DFT results

At the DFT-r2SCAN level, NaCl-type GdN shows a density of 9.24 g/cm³, an energy above competing phases of -497 meV/atom, a cohesive energy of 6.18 eV/atom and a states at Fermi level of 0.03 per eV per atom. When it is measured, the density is 9.14 g/cm³ (cubic, theoretical).